thermal ALD of copper on Cu(111) with [CuCl]3 as the precursor and B₂H₆ as the co-reactant (doses: 10 Pa for 2 s then 100 Pa for 10 s, with 5 s purges) was studied in a mean-field microkinetic model on RPBE//rev-vdW-DF2 (worse than guessing on published processes) (remark: this model missed its lab check; growth may be false or begin too cold, as the functionals may put it too far downhill; no growth of Cu, with solid B favoured; a gap in growth may be false, as a full layer can jam in the model), where its net Cu GPC at 400 °C equals 0.041 atoms/nm².